WC run on Ti6Ru2CoNiCu2 in I4mm (remark: doubtful: it includes the strain energy of another functional's geometry) finished: excess enthalpy over a mechanical mixture of P4mm Ti3RuCoCu and P4mm Ti3RuNiCu = -0.971 meV/atom